Computed values

VZr₂S₄ (C2/m) by r²SCAN → mean net atomic charge of Zr from Bader analysis 1.89 e, mean net atomic charge of V from Bader analysis 1.33 e, mean net atomic charge of S from Bader analysis -1.28 e
C₂₀H₂₄Cl₄N₂O₄Pd (P1̄) by r2SCAN+rVV10 → mean net atomic charge of N from Bader analysis -1.36 e, mean net atomic charge of H from Bader analysis 0.26 e, mean net atomic charge of Pd from Bader analysis 0.65 e, mean net atomic charge of C from Bader analysis 0.15 e, mean net atomic charge of O from Bader analysis -1.23 e, mean net atomic charge of Cl from Bader analysis -0.57 e
SnAc₃K₃S₈ (R3̄m) by r2SCAN+rVV10 → mean net atomic charge of K from Bader analysis 0.82 e, mean net atomic charge of Ac from Bader analysis 2.07 e, mean net atomic charge of Sn from Bader analysis 1.68 e, mean net atomic charge of S from Bader analysis -1.29 e
GaPtNi₄ (Imma) by r²SCAN → mean net atomic charge of Ni from Bader analysis 0.03 e, mean net atomic charge of Pt from Bader analysis -0.52 e, mean net atomic charge of Ga from Bader analysis 0.42 e